C2ScTi (space group No. 166), +2% [0001] uniaxial strain by RPBE → DOS within ~0.2 eV of E_F 0.427 states/eV per atom, average v_F 5.612 10⁵ m/s